Calculated properties

Within r2SCAN+D3(BJ), GaBiS (C2/m) is found to have a lattice parameter a of 12.08 Å, a lattice parameter b of 3.891 Å, a c-axis length of 7.439 Å, a calculated density of 6.355 g/cm3, a mean nearest-neighbour distance of 2.473 Å and an average bond length from Ga to its 4 closest atoms of 2.465 Å. Within PBEsol, CdZn2PbSe2Te2 (Cm) is found to have a bulk modulus B0 of 39 GPa.